Within GGA-PBE, a sheet of CuCl2 (-3% in-plane uniaxial strain perpendicular to the shortest lattice vector) (remark: doubtful) is found to have an electron affinity of 6.38 eV. Li4SnCO6 (space group C2) (at 16 GPa) was studied in r2SCAN+SOC, where its V/N equals 8.9 Å³/atom. Within r2SCAN+rVV10, hexagonal InGaO3 (space group P63/mmc) (+3% uniaxial strain along [0001], other dimensions held) (remark: doubtful) is found to have an orientationally averaged effective hole mass (harmonic average) of 1.742 m0. Li6S2HI (space group C2, No. 5) (ε_biax = -1.5% in the (001) plane) was studied in GGA-PBEsol, where its lattice parameter along the a axis equals 6.564 Å, its b-axis length equals 5.943 Å, its lattice parameter c equals 9.171 Å, its crystal density equals 2.181 g/cm³, its mean nearest-neighbor separation equals 2.190 Å and its minimum first-shell distance around H equals 1.829 Å. GeSiO4 (space group C2) (-1.5% uniaxial strain along [001]) was studied in PBE+D3, where its strain energy equals 0.703 meV per atom and its uniaxial tensile stress (negative in compression) equals -1.056 GPa. ordered Mg0.5Zn0.5O (space group Pmmn, No. 59) (+3.6% axial strain in the [001] direction) was studied in PET-OMAD-S (machine-learned potential), where its strain energy equals 8.897 meV per atom and its uniaxial tensile stress (negative in compression) equals 7.948 GPa. PbSnO2 (space group P4/nmm) (+1.6% biaxial strain in the (001) plane, other dimensions held) was studied in PET-OMAD-S+D3(BJ) (machine-learned potential), where its lowest ω_opt(Γ) (< 0 if imaginary) equals 38.87 cm^-1. Ce3ZrO8 (space group C2/m, No. 12) (P = 5 GPa) was studied in GGA-PBEsol, where its longest center-to-vertex distance in the Zr coordination polyhedron equals 2.243 Å and its (V − V_0)/V_0 equals -2.285 %. Within LAK, InMnF3 (space group R3m, No. 160) is found to have an electron band mass of 0.43 m0. WCrSe6 (space group P4/mmm, No. 123) was studied in SCAN (remark: doubtful: it includes the strain energy of another functional's geometry), where its E_f equals 0.25 eV/atom. In2AlP2As (space group P3m1, No. 156) was studied in r²SCAN, where its lowest ω_opt(Γ) (< 0 if imaginary) equals 47.71 cm^-1. Within GGA-PBE, GeSi2 (space group Cm, No. 8) (P = 4 GPa) is found to have a calculated band gap E_g of 0.35 eV.